| Compound | Functional | Remark | Effective work function (EWF) [eV] |
|---|---|---|---|
| largely disordered AlNi on a ZrO₂ substrate, interfacial oxygen 7 nm⁻² | r²SCAN | a learned potential made the glass; this method failed its lab check | 3.828 |